Calculated properties

## LaScPtNiZn4 (Amm2)
DFT (LDA) results
remark: doubtful: it includes the strain energy of another functional's geometry
energy relative to the composition-weighted average of La2PtNiZn4 and Sc2PtNiZn4 in their Amm2 forms: 46.52 meV per atom